Computed values

compound	case	method	remark	IR intensity per cell with the field normal to the surface [km/mol]
α-cristobalite SiO2(101) with a single-silanol density of 4.9 nm⁻²	band of the O-C stretch of CH3 bonded to O (the lower in wavenumber of 2 such; one mode per cell) at the reacting site after the step Hf-O-H* + Ti(OMe)4 → Hf-O-Ti(OMe)3* + MeOH (earlier: HfCl4 binds at O-H and loses Cl as HCl, then H2O replaces the grafted group's Cl with OH, releasing HCl (three times)), cell area 1.6 nm²	r2SCAN+rVV10	not checked against measurements; the product may have lower forms	28